orthorhombic As1 B4 P2 Sb1 (Amm2) was studied in PET-OMAD-S+D3(BJ) (machine-learned potential), where its average volume per atom equals 13.2 Å³/atom. Rb2CdZrO4 (I-4) was studied in r2SCAN+D3(BJ), where its average volume per atom equals 19.5 Å³/atom.